DFT results

Task: estimate the PBE0-D3(BJ)//ωB97X-D3(BJ) result for the dissociation of an isolated CrO2F2 molecule into CrOF2 and O⁻ upon capture of a free electron (remark: not checked against measurements; the double hybrid and the other functionals disagree).
Answer: thermochemical threshold energy at 0 K 2.22 eV

Q: What does B2GP-PLYP-D3(BJ)//ωB97X-D3(BJ) give for dissociative ionization of gaseous SiCl(OH) by electron impact to give SiCl + OH⁺ + 2 e⁻ (remark: not checked against measurements)?
A: The thermochemical threshold energy at 0 K is 18.19 eV.

Q: What does PBE0-D3(BJ)//ωB97X-D3(BJ) give for electron attachment to an isolated ScBr2(NH2) molecule with dissociation into neutral ScBr2 and the NH2⁻ anion (remark: not checked against measurements)?
A: The thermochemical threshold energy at 0 K is 3.76 eV.

Q: What does B2GP-PLYP-D3(BJ)//ωB97X-D3(BJ) give for the ion-pair process e⁻ + BH2(PH3) → [BH2]⁻ + [PH3]⁺ + e⁻ (gas phase) (remark: not checked against measurements; a ground state's spin is unsure)?
A: The thermochemical threshold energy at 0 K is 11.01 eV.

Task: estimate the B2GP-PLYP-D3(BJ)//ωB97X-D3(BJ) result for the gas-phase dissociative electron attachment e⁻ + 1-C4H8 → CH3CHCHCH2 + H⁻ (parent molecule: 1-butene) (remark: not checked against measurements).
Answer: thermochemical threshold energy at 0 K 2.97 eV

Task: estimate the PBE0-D3(BJ)//ωB97X-D3(BJ) result for the gas-phase dissociative electron attachment e⁻ + EtCHO → CH2CHO⁻ + CH3 (parent molecule: propanal) (remark: not checked against measurements).
Answer: thermochemical threshold energy at 0 K 1.72 eV

Q: What does ωB97M-V//ωB97X-D3(BJ) give for the gas-phase dissociative electron attachment e⁻ + FeCpCl(CO)2 → FeCp(CO)2⁻ + Cl (remark: not checked against measurements; far from the other functionals; the double hybrid and the other functionals disagree)?
A: The thermochemical threshold energy at 0 K is 2.05 eV.

Task: estimate the B2GP-PLYP-D3(BJ)//ωB97X-D3(BJ) result for the dissociative attachment process e + IF5 → F + IF4⁻ in the gas phase (remark: not checked against measurements).
Answer: thermochemical threshold energy at 0 K -1.15 eV

Task: estimate the r2SCAN-D4//ωB97X-D3(BJ) result for the polar dissociation of an isolated RuBr2(CO)2 molecule to RuBr(CO)2⁺ and Br⁻ by electron impact (remark: not checked against measurements).
Answer: thermochemical threshold energy at 0 K 8.01 eV

Task: estimate the r2SCAN-D4//ωB97X-D3(BJ) result for the gas-phase ion-pair formation e⁻ + GeCl3(Me-amd) → GeCl2(Me-amd)⁺ + Cl⁻ + e⁻ (Me-amd: N,N'-dimethylacetamidinato) (remark: not checked against measurements).
Answer: thermochemical threshold energy at 0 K 6.06 eV

Q: What does B2GP-PLYP-D3(BJ)//ωB97X-D3(BJ) give for the gas-phase dissociative electron attachment e⁻ + Hf(NMe2)3(OiPr) → Hf(NMe2)2(OiPr)⁻ + NMe2 (remark: not checked against measurements)?
A: The thermochemical threshold energy at 0 K is 3.93 eV.

Task: estimate the B2GP-PLYP-D3(BJ)//ωB97X-D3(BJ) result for the gas-phase ion-pair process e⁻ + ScH2(OH) → ScH2⁺ + OH⁻ + e⁻ (remark: not checked against measurements; a ground state's spin is unsure).
Answer: thermochemical threshold energy at 0 K 10.68 eV